## MoOCl$_4$ on an unpassivated Ge(100) wafer surface, p(2×2) with buckled dimers, not dissociated, surface concentration 0.78E14 cm-2
r2SCAN+rVV10 results
remark: this method missed its lab check; at best metastable, as a reacted form is lower in r2SCAN+rVV10
binding energy to the surface (negative if bound): -2.62 eV

## Ta(NtBu)(NEt2)3 adsorbed on bare wurtzite ZnO(10-10), coverage 0.54 per nm², intact
r2SCAN+rVV10 results
remark: not checked against measurements
binding energy to the surface (negative if bound): -3.17 eV

## Ru(Me-amd)2(CO)2 adsorbed on Ru(0001) precovered with 7.5 O per nm², 1.59 nm² cell, Me-amd: N,N'-dimethylacetamidinate
rev-vdW-DF2 results
remark: this method missed its lab check on clean surfaces
ΔE$_{ads}$ (negative for stable adsorption): -3.50 eV
E$_{ads}$ − E$_{ads}$(clean surface), positive if weaker: 1.22 eV

## W(NtBu)2(NMe2)2 adsorbed on bare AlN(10-10), not dissociated, surface concentration 0.59E14 cm-2
rev-vdW-DF2//r2SCAN+rVV10 results
remark: not checked against measurements; at best metastable, as a reacted form is lower in r2SCAN+rVV10
binding energy to the surface (negative if bound): -4.31 eV